- La2Pd3AuZn4 (space group P-4m2, tetragonal): r²SCAN formation energy -0.65 eV per atom
- Li4SnSe4 (space group Pnma, orthorhombic): r²SCAN formation energy -1.12 eV per atom